Q: What does GGA-PBEsol give for V_Hf (q = 0) in HfPd₂In [P4/mmm] (supercell size: 32 atoms)?
A: The average DOS within approximately ±0.4 eV of the Fermi level is 0.530 states/eV per atom.

Task: estimate the SCAN+rVV10 result for Ni_Cu (q = 0) in Co₂NiCu [P3m1] (supercell size: 36 atoms).
Answer: average DOS within approximately ±0.4 eV of the Fermi level 0.711 states/eV per atom, spin polarization near E_F -56.69 %, net μ_spin per cell 38.43 Bohr magnetons and highest spin moment of any atom 1.836 Bohr magnetons

Q: What does r²SCAN give for ordered TaPtSi₀.₂₅Ge₀.₇₅ [Cm]?
A: The average DOS within approximately ±0.4 eV of the Fermi level is 0.331 states/eV per atom, the Hill shear modulus is 79.40 GPa, the E_Hill is 210.3 GPa, the mixing energy relative to TaPtGe and TaPtSi in the P21/m structure is 5.669 meV per atom, the isotropic Poisson ratio (VRH) is 0.324 and the polycrystalline longitudinal sound velocity is 4.489 km s⁻¹.

Task: estimate the HSE result for TiRu₃O₈ [P2/m].
Answer: average DOS within approximately ±0.4 eV of the Fermi level 0.231 states/eV per atom

Q: What does rVV10 give for Cl_Se (site 3 of 4) in ordered TiW₀.₅Mo₀.₅Se₄ [Imm2] (1-in-16 replacement)?
A: The average DOS within approximately ±0.4 eV of the Fermi level is 0.396 states/eV per atom.

Q: What does r²SCAN give for V_Y (q = 0) (12-fold site) in Y₆RuSb₂ [P-62m] (supercell size: 27 atoms)?
A: The average DOS within approximately ±0.4 eV of the Fermi level is 0.861 states/eV per atom.

Task: estimate the r2SCAN+SOC result for Lu substituting for Y (next to 3 Bi, 2 Ga and 10 Y) in Y10Ga3Bi3 [P-62m] (1 in 20).
Answer: average DOS within approximately ±0.4 eV of the Fermi level 0.623 states/eV per atom

Task: estimate the HSE result for Hf₅Si₄ [P-31m].
Answer: average DOS within approximately ±0.4 eV of the Fermi level 0.344 states/eV per atom